Computed values

crystal  symmetry  system  method  result
ruthenium metal  P6_3/mmc  Mg randomly substituted for Ru, 6.2 defects per 100 lattice sites  PBEsol  typical distance from Mg to the nearest Mg 3.56 Å; typical distance from Mg to the nearest Ru 2.66 Å; typical distance from Ru to the nearest Ru 2.59 Å
tungsten  Im-3m  Mg randomly substituted for W, 6.0 defects per 100 lattice sites  PBEsol  typical distance from Mg to the nearest Mg 3.19 Å; typical distance from Mg to the nearest W 2.75 Å; typical distance from W to the nearest W 2.69 Å